Calculated properties

We ran optB88-vdW on a Mo_Sc center in Sc₂AsS (R3̄m, rhombohedral) (1 in 14) (remark: doubtful: it includes the strain energy of another functional's geometry) and found that its substitution energy E_sub is 3.8 eV. When SiCN2 (Pmn21) is calculated with RPA@r2SCAN, the ΔE_mix vs. Pnnm CN and Pnnm SiN is 251.3 meV per atom. When Ni substituting for Pd in PdCu7 (Fm-3m) (1 in 4) is calculated with DFT-PBEsol, the electronic density of states near the Fermi level (within about 0.4 eV) is 0.302 states/eV per atom. We ran DFT-r2SCAN on Ca₃SeC₃ (P6̄m2, hexagonal) and found that its calculated bandgap energy is 1.5 eV. When La₄Sn₂O (100) (I4/mmm, tetragonal) (9.6 Å film) is calculated with HSE12s, the vacuum work function is 2.8 eV. When a neutral H interstitial in YCoSb2 (P4/nmm) (32-atom cell) is calculated with DFT-r2SCAN, the electronic density of states near the Fermi level (within about 0.4 eV) is 0.465 states/eV per atom, the spin polarization around the Fermi energy is -13.62 %, the net μ_spin per cell is 8.357 μ_B and the largest local magnetic moment (spin contribution) is 1.194 μ_B. When FeGaAl (100) (I4mm, tetragonal) (12.1 Å film) is calculated with DFT-r2SCAN, the vacuum work function is 4.2 eV. We ran DFT-PBEsol on ScCoH₃ (Cmcm, orthorhombic) and found that its bulk elastic modulus is 131 GPa. We ran DFT-r2SCAN on a V_Ti⁰ center (11-fold site) in Ti₂Si (P31m, trigonal) (27-atom cell, Si-rich) and found that its defect formation enthalpy ΔH_f is 2.9 eV. When orthorhombic lanthanum vanadite (100) (8.2 Å film) is calculated with DFT-r2SCAN (remark: not the ground state), the largest local magnetic moment (spin contribution) is 1.618 μ_B. When Mg₅Rh₄In (P4/mmm, tetragonal) is calculated with DFT-PBEsol, the mean atomic volume is 16 Å³/atom. When LaYInGa (110) (P4mm, tetragonal) (10.4 Å film) is calculated with r2SCAN+SOC, the vacuum work function is 3.2 eV. When a V_Gd⁰ center in GdPd₂O₄ (I4₁/a, tetragonal) (28-atom cell) is calculated with DFT-HSE06, the electronic density of states near the Fermi level (within about 0.4 eV) is 0.119 states/eV per atom, the spin polarization around the Fermi energy is 48.49 %, the net μ_spin per cell is 16 μ_B and the largest local magnetic moment (spin contribution) is 6.937 μ_B. We ran PET-OMAD-S (machine-learned potential) on Ti₂WCu (110) (P4/mmm, tetragonal) (4.5 Å film) and found that its surface energy σ is 2.1 J m-2. We ran DFT-HSE06 on a neutral C vacancy (site 1 of 3) in Ti5Nb3C4 (Cm) (24-atom cell) and found that its electronic density of states near the Fermi level (within about 0.4 eV) is 0.462 states/eV per atom. We ran DFT-r2SCAN on Cd substituting for In in InB4P5 (Imm2) (1 in 5) and found that its a-axis length is 3.248 Å, its unit cell dimension b is 17.43 Å, its c-axis lattice parameter is 4.834 Å, its mean dopant–neighbour distance over the 4 closest atoms is 2.469 Å and its volumetric strain based on volume per atom is -1.317 %.